vacuum-separated Hf0.5Zr0.5O2 (101) slab containing 6 cation planes and constructed from the tetragonal structure (space group P42/nmc), indexed on a 3.6 × 3.6 × 5.2 Å cell, Hf and Zr in alternate planes, bare, doped with 1 Ca for Hf and 1 O vacancy per 45 Å² cell, dopants in the outermost cation layer by r2SCAN+rVV10 (remark: this method missed its lab check; the doped film is only metastable; the doped film is only metastable with the dopants in the middle; includes a rearrangement of a face with the dopants in the middle) => segregation energy from the film's middle (negative if favorable) -1.468 eV per Ca